An H atom (neighbours Zn at 1.85 Å (which has 4 O); nearest O at 2.18 and 2.38 Å) with the most spin in its sphere at interstitial H (charge 0; as H on metal; nearest metals Zn at 1.9 Å, Zn at 2.8 Å, Zn at 3.0 Å, In at 3.0 Å and In at 3.1 Å) in amorphous In-Zn oxide (In:Zn = 5:1) was studied in r2SCAN meta-GGA (remark: a learned potential made the glass; this form is never the stable one in HSE06), where its ¹H a_iso equals 1118 MHz, its principal hyperfine parameter A_ii of ¹H (smallest in magnitude) equals 1115 MHz, its ¹H hyperfine coupling tensor principal component (intermediate in magnitude) equals 1119 MHz and its principal hyperfine parameter A_ii of ¹H (largest in magnitude) equals 1121 MHz.
CH3CH2CHC(a) → CH3CHCHC(a) + H(a) on the Si-terminated (111) face of TiSi2, Strukturbericht C54 was studied in RPBE//rev-vdW-DF2 (remark: not checked against measurements), where its reaction energy with each species adsorbed separately equals 0.53 eV.
Within r2SCAN on r2SCAN+rVV10 geometries, the reaction Si-N + H2 → Si-H + H-N of one molecule with one Si-N bond in amorphous Si28B24N54C8H10 cell representing SiBCN with 8 at.% H (reaction at one typical 1.74 Å bond, where the attacked Si has 4 N ligands and the departing N binds 1 B and 2 Si at 116° and 121° to that bond) (remark: barely checked against measurements; the glass is a bond-switching model; other bonds change too; this glass's gap and easiest reactions may be those of defects; probably about 0.2 eV too low, to judge by coupled cluster on molecules; the attacked bond doesn't fully break) is found to have a relative TS energy ΔE_TS (w.r.t. the gas-phase reactant and guest-free glass) of 2.33 eV and a reaction barrier measured from the molecule's most stable state beside the bond of 1.78 eV.
Within r2SCAN+rVV10, single Co atom on S-deficient freestanding monolayer 1T-SnS2, one S atom removed from the top surface (adatom binding site reached from the lower side) (remark: this method missed its lab check) is found to have a z − z_mid, with z_mid the mid-plane of the sheet of -1.99 angstrom.